First-principles data

Task: estimate the ωB97X-D3(BJ) result for RhH(CO)₃ + HF → RhH₂F(CO)₃ (gas phase, oxidative addition).
Answer: Hirshfeld charge on Rh in the product 0.30 e